First-principles data

At the HSE06 on r²SCAN geometries level, an In atom (neighbours O at 2.08, 2.15, 2.17, 2.35 and 2.46 Å; nearest metal Ga at 2.96 Å; 2.09 Å from the defect) with the most spin in its sphere at an O vacancy (charge +1; the missing O was bonded to 2 In, 1 Ga and 1 Zn; nearest metals Ga at 2.1 Å, In at 2.1 Å, Zn at 2.6 Å, In at 2.6 Å and Zn at 3.5 Å) in underdense amorphous InGaZnO$_4$ of density 4.75 g/cm³ (remark: a learned potential made the glass; this form is never the stable one in HSE06) shows an atomic s spin population ρ$_s$ in the PAW sphere of 0.078 electrons, a n$_p$↑ − n$_p$↓ within the atomic PAW sphere of 0.036 electrons and a spin-up minus spin-down d occupation in the atom's PAW sphere of 0.009 electrons.